The reaction HfCp(OMe)3 → Hf(C5H5)(OMe)2* + OMe* (HfCp(OMe)3 = (cyclopentadienyl)trimethoxohafnium) at a full inhibitor layer of acetic acid (bound by AcOH → C2H3O2* + ½ H2; 7.6 per nm²), less one molecule per cell, on clean Ru(0001) (1.57 nm² cell) was studied in optB88-vdW//r2SCAN+rVV10 (remark: not checked against measurements; a product has no bond to the surface, and might desorb; the inhibitors move aside, over an unknown barrier), where its reaction energy with the products still adsorbed, referenced to the separated reactants equals -0.57 eV.
Within r2SCAN+rVV10//rev-vdW-DF2, the reaction cyclo[CCCHCHCH]* → CCHCHCHC* on Mo(110) precovered with 10.7 O per nm² (1.12 nm² cell) (remark: not checked against measurements; the layer rearranges into a higher form than its reference, and a lower one may exist; the layer has a lower arrangement that the search missed) is found to have a reaction energy at infinite separation of the adsorbed species of -0.49 eV.